Simulation summary

With r²SCAN and HSE06, we obtain for La5Gd3O12 (space group P1) a highest thickness-shear piezoelectric coupling K² of 0.0 %, a maximum e31,f of 0.04 C/m² and a largest energy harvesting figure of merit e31,f²/ε of 0.01 GPa.
Calculations on monoclinic WO2F (space group C2/c) with r²SCAN+U yield a computed minimum direct band gap of 1.61 eV and a computed band gap including spin-orbit coupling of 0.50 eV.